Computed values

- reactant complex of the gas-phase protolysis Si(CH3)2(N(CH3)2)(OH) + H2O → Si(CH3)(N(CH3)2)(OH)2 + CH4, 2S+1 = 1: ωB97X-D3(BJ) H-C bond distance (bond that forms during the reaction) 3.31 Å, Mayer bond order of the H–C bond formed in the reaction 0.00
- product complex of the gas-phase protolysis Co(EtCp)2 + HCl → Co(EtCp)Cl + EtCpH, doublet; EtCpH: 1-ethylcyclopentadiene: ωB97X-D3(BJ) H-C bond distance (bond that forms during the reaction) 1.10 Å, Mayer bond order of the H–C bond formed in the reaction 0.90
- gas-phase silylation Mo(CH2CHCH2)Cp(CO)2 + SiH2Cl2 → Mo(SiHCl2)Cp(CO)2 + CH3CHCH2: ωB97X-D3(BJ) new H–C bond length in the second product 1.10 Å, Mayer bond order between the newly bonded H and C atoms in the second product 0.96